Computed values

crystal; space group; case; theory; remark; result; experimental value
ZrO2; P42/nmc; (100) surface, 3.6 Å film; HSE06@PBE; -; calculated energy band gap 5.4 eV; bulk ZrO2 (tetragonal, P42/nmc): band gap = 5.8 eV
rhombohedral GeSb2Se2Te2; R-3m, rhombohedral; neutral antisite Ge on the Se sublattice, supercell size: 28 atoms; PBEsol; -; density of electronic states g(E) within roughly 0.4 eV on either side of the Fermi level 0.381 states/eV per atom; -
rhombohedral BiSbScFeO6; R3, rhombohedral; -; SevenNet-0 (machine-learned potential); -; "GH 30.67 GPa; modulus of elasticity (Hill average) 76.86 GPa; elastic tensor component C11 133.7 GPa; elastic tensor component C12 59.45 GPa; elastic tensor component C13 9.46 GPa; elastic tensor component C33 78.21 GPa"; -
rhombohedral AlGa2In2P5; R3m, rhombohedral; -; PBEsol; -; bulk modulus 76 GPa; -
θ-Al2Cu; I4/mcm; -; PBE; -; "unit-cell parameter a 6.053 Å; unit-cell edge length c 4.884 Å; density 4.361 g/cm3; average nearest-neighbor distance ⟨dNN⟩ 2.538 Å; shortest interatomic distance d_min 2.442 Å"; a = 6.067, c = 4.877 Å (θ), density = 4.34 g/cm³ (θ, tetragonal)
SnCdP2 chalcopyrite; -; -; HSE06; -; calculated energy band gap 1.1 eV; band gap = 1.17 eV (chalcopyrite)
WMoSe3Te; C2/m; -; HSE06; -; calculated smallest direct gap 1.549 eV; -
(0 0 1)-oriented C49-TiSi2 surface; -; 8.9 Å thick film; optB88-vdW; doubtful; density of electronic states g(E) within roughly 0.2 eV on either side of the Fermi level 0.360 states/eV per atom; -
BaS2; C2/c; (010) surface, 4.8 Å film; MACE-MPA-0+D3(BJ) (machine-learned potential); -; surface formation energy 0.6 J m⁻²; -
(0 0 1)-oriented rutile-type RuO2 surface; -; 15.5 Å thick film; PBEsol; -; "average nearest-neighbor distance ⟨dNN⟩ 1.906 Å; film thickness (nucleus to nucleus) 13.76 Å; shortest interatomic distance d_min 1.822 Å"; -
triclinic AlIn5As6; P1, triclinic; neutral In-site vacancy (site 2 of 5), 36-atom host supercell, chemical potentials taken from the elemental phases; r2SCAN; -; E_f 4.0 eV; -
CrNbO4; I41md; -; PBE+rVV10L+U; -; largest atomic spin magnetic moment 2.857 μ_B; -
orthorhombic Ni2GeSi; Pmn21, orthorhombic; -; PBEsol; -; bulk modulus 168 GPa; -
orthorhombic RuLuB4; Pbam, orthorhombic; C at the B position (site 1 of 4), 6.25% C-doped; r2SCAN+D3(BJ)-ATM; -; density of electronic states g(E) within roughly 0.4 eV on either side of the Fermi level 0.214 states/eV per atom; -
HfTiSi2; -; (100) film, about 7 Å thick (on the ordered crystal's own axes); PBEsol; -; "unit-cell parameter a 5.098 Å; b lattice parameter 6.641 Å; average nearest-neighbor distance ⟨dNN⟩ 2.479 Å; height difference Δz between the highest and lowest atoms 5.709 Å"; -
4H-SiC; P63mc, hexagonal; N at the C position (site 2 of 2), 1 of 16 replaced; r2SCAN; doubtful: it includes the strain energy of another functional's geometry; ΔE_sub 0.2 eV; -
Sn3SiGe; Pm; -; r2SCAN; -; "mean Ge–neighbor distance (4 nearest neighbors) 2.638 Å; mean Si–neighbor distance (4 nearest neighbors) 2.606 Å"; -
(11-20)-oriented wurtzite CdS surface; P63mc, hexagonal; 6.2 Å thick film; MACE-MPA-0 (machine-learned potential); -; surface formation energy 0.3 J m⁻²; -
FeB-type HfSi; Pnma; -; PW91; -; density of electronic states g(E) within roughly 0.2 eV on either side of the Fermi level 0.221 states/eV per atom; -
InGaSeTe; R3m; sheet, 4 layers; PBE+D3(BJ); -; cleavage energy Ecl 0.3 J m⁻²; -
Li3Ga2AlO6; C2/m; (100) surface, 12.9 Å film; LDA; -; ionisation energy 5.5 eV; -
monoclinic PtSnS2Se2; C2/m, monoclinic; -; rev-vdW-DF2; doubtful: the gap is so narrow that the bands may be inverted; hole conductivity effective mass (directional harmonic mean) 0.364 m_0; -
tetragonal Cs4F2ICl; P4/m, tetragonal; Se at the Cl position, 1 of 4 replaced; RPBE; -; "total spin moment ms of the cell 0.993 μ_B; largest atomic spin magnetic moment 0.777 μ_B"; -
(11-20)-oriented trigonal AlTiN2 surface; P3m1, trigonal; 6.3 Å thick film; r2SCAN; doubtful: it includes the strain energy of another functional's geometry; surface formation energy 1.7 J m⁻²; -